crystal, symmetry, system, theory, calculated bandgap energy [eV], measured
AuC6F5, Cmcm, -, r2SCAN, 2.1, -
cubic perovskite barium titanate, -, at 16 GPa, B3LYP, 3.7, "BaTiO3 (Pm-3m) at ambient pressure: band gap 3.41 eV (thermal gap from high-temperature equilibrium conductivity (above 600 C), conductivity minimum vs PO2)"
ordered Sr2Zn0.5Cd0.5Si2OS6, P-4, +1% uniaxial strain along [100], RS-DDH, 5.0, -
CsRbCu4Cl4I2, Pm, -, PBEsol, 2.0, -
InAl2NSb2, P3m1, on the lattice of InAl2NAs2, HSE06, 0.0, -
Al2InAs3, Cmc2_1, -1.5% uniaxial strain along [001], TASK, 2.3, -
C6H12, P21/c, at 1 GPa, HSE06+D3, 8.2, -
In2Al2NAs3, Pmm2, "+2% uniaxial strain along [001], other dimensions held", HSE06, 0.0, -